beta-MoSi2 in P6222, (10-11) surface, ending in Si over MoSi, from the bulk band edges by HSE → electron affinity 3.96 eV
Te2O5 in P21, (102) surface, ending in O (out of TeO) over Te (out of TeO), O (out of 3 O), O (out of TeO), Te (out of TeO), 2 O (out of 3 O), O (out of TeO), Te (out of TeO) and 3 O, from the bulk band edges by HSE → electron affinity 5.13 eV
MgNi4O8(10-11) surface in R-3m, terminated by O over O and MgNi2, from the bulk band edges by HSE → electron affinity 5.26 eV
ordered Mg0.75Cd0.25Se(210) surface in P-43m, terminated by half a plane of MgCd over 2 Se, from the bulk band edges by HSE → electron affinity 3.78 eV
KCaBe2(BO3)2F in P-31c, (0001) surface, ending in Be over BO3, from the bulk band edges by HSE → electron affinity 0.78 eV
Bi3NbO7 in P-1, (001) surface, ending in half a plane of Bi over O, Bi and O, from the bulk band edges by HSE → electron affinity 2.18 eV
Ba2VO4(001) surface in I4/mmm, terminated by BaO over VO2, from the bulk band edges by r²SCAN+U → electron affinity 0.69 eV
Cu4SnP10(11-20) surface in R3m, terminated by half a plane of Cu2P6 over Cu2SnP4, from the bulk band edges by r²SCAN → electron affinity 5.04 eV
ordered GeTe0.5S0.5(10-1) surface in P21/m, terminated by Te over Ge, from the bulk band edges by HSE → electron affinity 3.84 eV
Sr2Cu(AsO4)2(310) surface in C2/m, terminated by 3 O over O, from the bulk band edges by r²SCAN → electron affinity 5.12 eV
Ba5P4(100) surface in Cmce, terminated by P over 2 Ba, from the bulk band edges by r²SCAN+rVV10 → electron affinity 3.07 eV
NH4AgMoS4 in I-4, (100) surface, ending in S over S and H, from the bulk band edges by HSE → electron affinity 4.43 eV